## C54-titanium disilicide, point defect Pd_Si, 1-in-24 replacement
HSE03 results
DOS near EF (about ±0.4 eV): 0.367 states/eV per atom

## Zr3NbPd2, (110) film, about 10 Å thick ({110} on the underlying cubic axes), with Ni for the outermost Pd
DFT-PBEsol results
work function Φ: 3.86 eV

## tetragonal Sn3ZnPt4Ca2 in P-4m2, point defect V_Sn^0 (4-fold site), 30 atoms per supercell
r²SCAN+SOC results
DOS near EF (about ±0.4 eV): 0.469 states/eV per atom

## tetragonal MnTiSc2Si2 in P-4m2
DFT (LDA) results
remark: doubtful
DOS near EF (about ±0.4 eV): 0.851 states/eV per atom
spin polarization P close to the Fermi level: -4.41 %
largest on-site spin moment: 1.878 Bohr magnetons

## rhombohedral SnPdSe2 in R-3m
DFT-PBEsol results
enthalpy of formation: -0.34 eV/atom

## monoclinic ordered Mg0.25Zn0.75O in C2/m
DFT-r2SCAN results
a-axis lattice constant: 11.03 Å
cell length b: 6.511 Å
unit cell dimension c: 5.520 Å
lattice angle β of the conventional cell: 90.07 °

## Co6Hf2B, slab model of the (111) surface, roughly 9 angstroms thick, using the ordered phase's crystallographic axes
PBEsol+DMFT results
largest persistent d-electron local moment in the paramagnet: 0.427 Bohr magnetons
highest instantaneous on-site magnetic moment of the d electrons: 1.466 Bohr magnetons
effective mass enhancement: 1.692

## rhombohedral AuBa2O2Cl in R-3m, point defect Br_Cl, 1-in-7 replacement
BEEF-vdW results
theoretical largest eigenvalue gap in the neighborhood of the Fermi level: 2.500 eV
theoretical E_gap (HOMO-LUMO): 2.500 eV

## (110) cubic BiAuPd2 surface in Fm-3m, 4.6 Å slab
DFT-HSE06 results
remark: doubtful: it includes the strain energy of another functional's geometry
surface energy: 0.84 J/m²

## monoclinic AlGa3In3Sb7 in Cm, point defect H_i^0, 42 atoms per supercell
DFT-r2SCAN results
maximum host-atom displacement: 0.538 Å

## CoIn in P6/mmm, Zn substituting for In (site 2 of 2), 1 in 18
DFT-PBEsol results
remark: doubtful
net spin magnetic moment per cell: 16.54 Bohr magnetons

## Mg2SiO4 in Fd-3m
DFT-HSE06 results
theoretical largest eigenvalue gap in the neighborhood of the Fermi level: 6.998 eV
theoretical E_gap (HOMO-LUMO): 6.998 eV
observed: Mg2SiO4 (forsterite, Pnma): band gap = 8.7 eV (300 K, normal-incidence specular reflectance)